Crystal & Case & Theory & Remark & Result \\
\hline
SiH$_{3}$Cl(ads) → SiH$_{3}$(ads) + Cl(ads) on iPr-dad-precovered (0.6 nm⁻²) Ni/Si-terminated NiSi(111) & 1.54 nm² cell, iPr-dad: 1,4-diisopropyl-1,4-diazabutadiene & r²SCAN+rVV10//rev-vdW-DF2 & the same calculation in rev-vdW-DF2 missed its lab check on clean surfaces' barriers; an adsorbed state may be short-lived; the saddle is mainly another motion than the bond's breaking; further bonds break past the saddle & energy barrier for the surface reaction from the adsorbed initial state 0.11 eV \\
diamond cubic silicon & Bi$_{\mathrm{Si}}$–Sb$_{\mathrm{Si}}$ center, total spin moment of 1 μB in the +1 charge state and 0 μB in the 0 charge state & HISS & it has rearranged away from the named sites; the pair isn't bound at some charges; one vibration describes it poorly; from an extrapolated curve; such values missed their lab check & dimensionless Huang–Rhys coupling constant S for the defect relaxing in charge state 0 from its charge +1 geometry 31 \\